TaMo₆Cr (Cmmm) / HSE06 (remark: without LO-TO splitting) / highest-frequency Γ mode without LO–TO splitting: 276 1/cm
ordered SnS₀.₂₅Se₁.₅Te₀.₂₅ (P3m1) / rVV10 (remark: without LO-TO splitting) / highest-frequency Γ mode without LO–TO splitting: 271 1/cm
Ba₂OsN₂ (I4/mmm) / PET-OMat-S (machine-learned potential) (remark: without LO-TO splitting) / highest-frequency Γ mode without LO–TO splitting: 893 1/cm
Au4Ag3 (Immm) / PBEsol (remark: without LO-TO splitting) / highest-frequency Γ mode without LO–TO splitting: 160 1/cm
Cu₂HgGeS₃Se (Cm) / PET-OMAD-S (machine-learned potential) (remark: without LO-TO splitting) / highest-frequency Γ mode without LO–TO splitting: 352 1/cm
Ca2Pd3Ga (R-3m) / HSE06 (remark: without LO-TO splitting) / highest-frequency Γ mode without LO–TO splitting: 230 1/cm
BaPb2Hf3O9 (Cmmm) / MACE-MPA-0 (machine-learned potential) (remark: without LO-TO splitting) / highest-frequency Γ mode without LO–TO splitting: 759 1/cm
TaPt₂Ni (I4/mmm) / EAM (force field) (remark: doubtful: it relaxed to a cell whose proportions differ from the given one's by over 8%; without LO-TO splitting) / highest-frequency Γ mode without LO–TO splitting: 213 1/cm
Pd2CuSn (P4/mmm) / rev-vdW-DF2 (remark: without LO-TO splitting) / highest-frequency Γ mode without LO–TO splitting: 199 1/cm
Pt₈Ni (I4/mmm) / EAM (force field) (remark: without LO-TO splitting) / highest-frequency Γ mode without LO–TO splitting: 187 1/cm
Mn₃Al₅ (P4/mmm) / PET-OMat-S (machine-learned potential) (remark: without LO-TO splitting) / highest-frequency Γ mode without LO–TO splitting: 378 1/cm
ScFe₃B₂ (P6/mmm) / PET-OMat-S (machine-learned potential) (remark: without LO-TO splitting) / highest-frequency Γ mode without LO–TO splitting: 649 1/cm
Y₂Hf₂Rh₃ (R3̄m) / SevenNet-0 (machine-learned potential) (remark: without LO-TO splitting) / highest-frequency Γ mode without LO–TO splitting: 157 1/cm
SnMnO₄ (P2₁/c) / MACE-MPA-0 (machine-learned potential) (remark: without LO-TO splitting) / highest-frequency Γ mode without LO–TO splitting: 673 1/cm
Ca3SrTa2O9 (P-3m1) / SevenNet-l3i5 (machine-learned potential) (remark: without LO-TO splitting) / highest-frequency Γ mode without LO–TO splitting: 866 1/cm
ordered Si₀.₅Ge₀.₂₅Sn₀.₂₅ (Pmm2), +4.5% biaxial (001) strain at constant perpendicular cell length / LDA (remark: without LO-TO splitting) / highest-frequency Γ mode without LO–TO splitting: 383 1/cm
Zr4FePdP2 (Pm) / PET-OMat-S (machine-learned potential) (remark: without LO-TO splitting) / highest-frequency Γ mode without LO–TO splitting: 334 1/cm
YTa₃O₉ (Pnma), in the unit cell of LaTa₃O₉ / r²SCAN (remark: without LO-TO splitting) / highest-frequency Γ mode without LO–TO splitting: 885 1/cm
Sc₆MoO₁₂ (R3̄) / PBEsol0 (remark: without LO-TO splitting) / highest-frequency Γ mode without LO–TO splitting: 848 1/cm
IrInF₆ (R3̄m) / r²SCAN (remark: without LO-TO splitting) / highest-frequency Γ mode without LO–TO splitting: 525 1/cm
AuSn₂Bi (P4/mmm) / PET-OMat-S (machine-learned potential) (remark: without LO-TO splitting) / highest-frequency Γ mode without LO–TO splitting: 112 1/cm
InAsS₄ (I4̄) / r²SCAN (remark: without LO-TO splitting) / highest-frequency Γ mode without LO–TO splitting: 411 1/cm
Ga2TeS (P4/mmm), on the lattice of Al2TeS / r²SCAN (remark: without LO-TO splitting) / highest-frequency Γ mode without LO–TO splitting: 197 1/cm
Ag₂CuAlS₄ (I4̄) / PET-MAD-S 1.6 (machine-learned potential) (remark: without LO-TO splitting) / highest-frequency Γ mode without LO–TO splitting: 427 1/cm